Calculated properties

Q: What does DFT-r2SCAN give for wurtzite-derived Zn₃MoN₄?
A: The density is 5.97 g/cm³, the energy above competing phases is -128 meV/atom and the cohesive energy is 4.01 eV/atom.

Task: estimate the DFT-r2SCAN result for MoSi2 in Pnma.
Answer: density 5.98 g/cm³, energy above competing phases 6 meV/atom, cohesive energy 5.44 eV/atom and states at Fermi level 0.08 per eV per atom
Experiment gives MoSi2 (C11, tetragonal, I4/mmm) a density of 6.24 g/cm³ (X-ray).

Q: What does DFT-r2SCAN give for Mg₂S₂Br₃ in P1̄?
A: The density is 2.87 g/cm³, the energy above competing phases is 70 meV/atom and the cohesive energy is 3.18 eV/atom.

Q: What does DFT-r2SCAN give for Ti5S8 in C2/m?
A: The density is 3.50 g/cm³, the energy above competing phases is 2 meV/atom, the cohesive energy is 5.21 eV/atom and the states at Fermi level is 0.47 per eV per atom.

Task: estimate the DFT-r2SCAN result for Mn₇Ni₈Al₅ in I4/mmm.
Answer: density 6.63 g/cm³, energy above competing phases 2 meV/atom, cohesive energy 4.33 eV/atom and states at Fermi level 0.47 per eV per atom

Task: estimate the r2SCAN+rVV10 result for SiO₂ in C2.
Answer: density 1.91 g/cm³, energy above competing phases 34 meV/atom and cohesive energy 6.53 eV/atom
Experimentally, SiO2 (amorphous, fused quartz glass) has a density of 2.2 g/cm³ (293 K). Experimentally, SiO2 (α-tridymite) has a cohesive energy of 6.3675 eV per atom (0 K).

Q: What does DFT-r2SCAN give for Mn₈CoNiPt₆ in P4₂/mcm?
A: The density is 12.67 g/cm³, the energy above competing phases is 51 meV/atom, the cohesive energy is 4.92 eV/atom and the states at Fermi level is 0.18 per eV per atom.

Task: estimate the DFT-r2SCAN result for Ga₂O₃ in Ia3̄.
Answer: density 6.26 g/cm³, energy above competing phases 34 meV/atom and cohesive energy 4.89 eV/atom
Experiment gives Ga2O3 (hexagonal) a density of 6440 kg/m³. Experiment gives Ga2O3 (β, monoclinic, C2/m) a cohesive energy of 4.9031 eV per atom (0 K).